r²SCAN with half a core hole gives an O atom (neighbours In at 2.07 Å (which has 5 O), In at 2.14 Å (6 O), In at 2.17 Å (6 O)) in a-InGaZnO4 (melt-quench model no. 8, without defects, 1 eV smearing, energy calibration from the experimental ZnO peak position) (remark: not checked against measurements; a learned potential made the glass) a cross section at the 1st of 2 maxima in the O K-edge NEXAFS spectrum of 1.05 Mb and a X-ray absorption cross-section σ at the 2nd of 2 O K-edge peaks of 0.94 Mb.